In3Te4 [R-3m], +6.75% shear strain between [11-20] and [0001] | HSE06+D3(BJ) | calculated band-gap energy 0.00 eV
LaInGeN2O2 [P3m1, no. 156] | DFT-r2SCAN (remark: doubtful: the cell is unstable against strain in DFT) | elastic stiffness coefficient c11 114.0 GPa | elastic stiffness coefficient c12 110.2 GPa | elastic stiffness coefficient c13 84.00 GPa | elastic stiffness coefficient c33 222.5 GPa | elastic stiffness coefficient c44 -10.99 GPa